Task: estimate the hybrid DFT (HSE06) result for a neutral Si monovacancy in PtGaSi [F-43m] (48 atoms per supercell, pure elements as reference) (remark: doubtful: it includes the strain energy of another functional's geometry).
Answer: formation enthalpy 1.0 eV

Q: What does OFR2 give for a neutral Ge-on-Se antisite defect (site 5 of 5) in Sn3Ge2Se10 [P-3m1] (45 atoms per supercell, pure elements as reference) (remark: doubtful: it includes the strain energy of another functional's geometry)?
A: The formation enthalpy is -0.5 eV.

Task: estimate the rMS-RPBEl result for the (1 0 0) surface plane of Sc5Al3 [I4/mmm] (thickness t = 10.9 Å).
Answer: vacuum work function 3.3 eV

Q: What does rVV10 give for In3Ga3S2Te4 [Cm]?
A: The harmonic mean of the directional hole effective masses is 0.536 mₑ, the GH is 11.48 GPa, the VRH Young's modulus is 29.62 GPa and the VRH Poisson's ratio is 0.290.

Task: estimate the PET-MAD-S 1.6 (machine-learned potential) result for MoPd5 [Cmmm].
Answer: GH 67.49 GPa, VRH Young's modulus 179.4 GPa, VRH Poisson's ratio 0.329, polycrystalline longitudinal sound velocity 4.770 km s⁻¹, shear sound speed (polycrystalline) 2.409 km s⁻¹ and Debye temperature from elastic constants 326.4 K

Task: estimate the DFT (r2SCAN) result for Ba2Sr2Ga12AlIn3 [I4mm].
Answer: average volume per atom 23 Å^3/atom

Task: estimate the r2SCAN+rVV10 result for a Cu atom occupying a Ni lattice site in Co5NiS8 [F-43m] (site fraction 1/4).
Answer: DOS within ~0.4 eV of EF 0.564 states/eV per atom

Task: estimate the DFT-PBEsol result for the (0 0 1) surface plane of MoAl2 [Cmcm] (thickness t = 5.5 Å).
Answer: DOS within ~0.2 eV of EF 0.944 states/eV per atom